Simulation summary

CdGa4As4Te (R3m) | DFT (r2SCAN) (remark: without LO-TO splitting) | highest zone-center phonon 264 cm-1
CaMg2N2 (P-3m1), -2.25% axial strain in the [0001] direction | PBEsol on HSE06 bands + spin-orbit coupling | electron mobility at 300 K (mean over directions) 384.4 cm²/(V s) | electron mobility at 300 K (along the stress) 442.0 cm²/(V s) | electron mobility at 300 K (across the stress, on average) 355.5 cm²/(V s) | hole mobility at 300 K (mean over directions) 47.65 cm²/(V s) | hole mobility at 300 K (along the stress) 99.80 cm²/(V s) | hole mobility at 300 K (across the stress, on average) 21.58 cm²/(V s)
CuAu-ordered GaAlAs2, at 1 GPa | PBEsol+D3 | calculated smallest direct gap 1.042 eV
Zn3Pb3Se5Te (P3m1) | PET-OMAD-S (machine-learned potential) | volume 29.7 Å³/atom